Task: estimate the DFT-PBEsol result for a (010)-oriented surface of monoclinic AlAu in P2₁/m, No. 11 (8.7 Å film) (remark: doubtful: it includes the strain energy of another functional's geometry).
Answer: surface formation energy 1.2 J m-2

Task: estimate the DFT-PBEsol result for the (0001) surface of alpha-Zr in P63/mmc (7.7 Å film).
Answer: D(E) averaged from about 0.2 eV below to about 0.2 eV above EF 1.667 states/eV per atom